DFT results

According to r2SCAN meta-GGA, Ca$_2$NiAl$_4$Si$_2$ (space group I4/mmm) has a wavelength at the reflectance minimum of 430 nm and a dip reflectivity R$_{dip}$ of 50 %.

At the r2SCAN meta-GGA level, Ca$_2$AuZn$_3$ (space group Fmmm) shows a wavelength at the reflectance minimum of 590 nm and a dip reflectivity R$_{dip}$ of 63 %.

According to r2SCAN meta-GGA, RuB (space group I41md) has a wavelength at the reflectance minimum of 650 nm and a dip reflectivity R$_{dip}$ of 47 %.

At the r2SCAN meta-GGA level, IrPdAl$_2$ (space group P4/mmm) shows a wavelength at the reflectance minimum of 420 nm and a dip reflectivity R$_{dip}$ of 32 %.